A random alloy of (BaxSr1−x)2CuO3 (x = 0.9) (Immm, No. 71) was studied in r²SCAN, where its enthalpy of formation equals -2.19 eV atom⁻¹.
The (100) face of cubic V4SiSe4S4 (F-43m, No. 216) (top layer 2 Se, then 2 S, from the bulk band edges) was studied in HSE06, where its E_vac − E_CBM equals 4.50 eV.
Within r²SCAN+rVV10, the (110) face of monoclinic In2Cu2Te3S (C2, No. 5) (top layer Te, then In, from the bulk band edges) is found to have an E_vac − E_CBM of 4.48 eV.
P on Si's site next to a vacancy of Si in zinc-blende SiGe (F-43m) (an ordered alloy) was studied in HSE06 (remark: P_Si–v_Si(-3) can rearrange into a lower defect; P_Si–v_Si can rearrange into a lower defect; P_Si(+1) can rearrange into a lower defect), where its E_bind (energy cost of separating the pair) for Fermi level at the conduction band minimum equals 1.08 eV.